HSE06+D3 run on Zn4Ga7O4N7HF (Pmn21) finished: ΔHf = -1.04 eV atom⁻¹
PBEsol run on YGe (Pnma) finished: mean formation energy of a set of vacancies = 2.07 eV
r²SCAN run on SnK2F4 (Cc, monoclinic) finished: crystal density = 3.54 g/cc, energy above the lowest-energy combination of other phases = 24 meV atom⁻¹, cohesive energy = 3.96 eV atom⁻¹
r2SCAN+D4 run on Ta5O11Cl2 (Amm2, orthorhombic) finished: exfoliation energy (E_exf) = 8.6 meV/Å², non-dispersion part of the exfoliation energy = 2.6 meV/Å²
r²SCAN run on Mg2Pd6B (Fm-3m) finished: volume = 14.5 Å3/atom
r²SCAN run on Cd6W5V5Ti2 (Pmm2, orthorhombic) finished: volume = 17.2 Å3/atom
r2SCAN+U run on Co3Ca2O8 (P2/c, monoclinic) finished: ΔHf = -1.70 eV atom⁻¹
r²SCAN run on NbHfC2 (R-3m, rhombohedral) finished: K0 = 280 GPa
r²SCAN run on AuCa2N (Cmcm, orthorhombic) finished: crystal density = 6.16 g/cc, energy above the lowest-energy combination of other phases = -39 meV atom⁻¹, cohesive energy = 4.02 eV atom⁻¹, N(EF) = 0.07 per eV per atom
optB86b-vdW run on ε-MoO3 finished: theoretical energy gap = 1.83 eV; vs lab value: MoO3 (Pnma): band gap 2.9 eV (crystalline)
r2SCAN+rVV10 run on 2H-MoSeS (P63mc, hexagonal) finished: volume = 19.3 Å3/atom
r2SCAN+rVV10 run on Cs2WO4 (Cmcm) finished: crystal density = 5.01 g/cc, cohesive energy = 5.37 eV atom⁻¹
LDA run on Ni4ZrAs2 (221) surface (P42/mnm, tetragonal), NM calculation finished: E_surf = 1.84 J/m²
r²SCAN run on Zn41Hf4Sc18 (P1, triclinic) finished: magnetic moment per atom = 0.00 μ_B/atom
TASK run on AlBe3CuO5 (R3m, rhombohedral) finished: theoretical Eg^dir − Eg (TASK) = 0.00 eV
PBEsol run on Cu4O5 (P-4m2, tetragonal) finished: ΔHf = -0.47 eV atom⁻¹
r2SCAN+U run on Cu6DyNaO8 (Pm-3, cubic) (remark: 4f moments left out) finished: highest magnetic moment on any atom = 0.59 μB, magnetisation μ0M = 0.00 T, magnetic energy difference ΔE = E_other − EFM (lowest-energy other order) = -71 meV per magnetic atom
r²SCAN run on SiC (P-3m1, trigonal) finished: crystal density = 3.19 g/cc, cohesive energy = 6.37 eV atom⁻¹; vs lab value: SiC (phase not stated): density 3.21 g/cm³ (platelets), cohesive energy 1230 kJ/mol
RPA, on RPBE's structures run on Al2TiGe (112) surface (I4/mmm, tetragonal), sites: 1 finished: Cl adsorption energy (RPA) = -1.20 eV, RPA adsorption energy of OH = -1.15 eV, RPA relative adsorption energy Ead(Cl) − Ead(OH) = -0.05 eV
r²SCAN run on CoTiGe (P-62m, hexagonal) finished: crystal density = 7.27 g/cc, energy above the lowest-energy combination of other phases = -16 meV atom⁻¹, cohesive energy = 5.00 eV atom⁻¹, N(EF) = 0.29 per eV per atom
r²SCAN run on PtCuS2 (Pmmm, orthorhombic) finished: crystal density = 7.27 g/cc, energy above the lowest-energy combination of other phases = 78 meV atom⁻¹, cohesive energy = 4.21 eV atom⁻¹, N(EF) = 0.33 per eV per atom
r2SCAN+U run on Mo5VCa6O24 (P-1, triclinic) finished: energy above the lowest-energy combination of other phases = 31 meV atom⁻¹
HSE06 run on AlZn4CuS6 (P21, monoclinic) finished: volume = 19.6 Å3/atom
r²SCAN run on Fe5SiB2 (I4/mcm) finished: crystal density = 6.92 g/cc, energy above the lowest-energy combination of other phases = -3 meV atom⁻¹, cohesive energy = 5.31 eV atom⁻¹, N(EF) = 0.52 per eV per atom